{"compound": "AgAuCu2Dy4Se6Sr4Te6", "space_group": "No. 6", "method": "r²SCAN+rVV10", "r2SCAN Boltzmann-transport lattice thermal conductivity κ_l along the best-conducting direction at 300 K [W m⁻¹ K⁻¹]": 0.79}
{"compound": "ordered Ga0.2Al0.8As", "space_group": "No. 156", "system": "temperature: 300", "method": "DFT-r2SCAN", "r2SCAN Boltzmann-transport lattice thermal conductivity κ_l along the best-conducting direction at 300 K [W m⁻¹ K⁻¹]": 54.54, "direction-averaged phonon thermal conductivity of the isotopically pure crystal at 300 K from the Boltzmann transport equation with r2SCAN [W m⁻¹ K⁻¹]": 46.47, "proportion of heat-carrying phonon scattering due to four-phonon interactions in an r2SCAN BTE calculation at 300 K [%]": 12.0, "Λ_50 at 300 K (phonon BTE, r2SCAN) [nm]": 200.2, "lattice thermal conductivity κ_a at 300 K from r2SCAN BTE calculations [W m⁻¹ K⁻¹]": 54.54, "component of the lattice thermal conductivity tensor along b at 300 K (DFT-r2SCAN, BTE) [W m⁻¹ K⁻¹]": 54.54}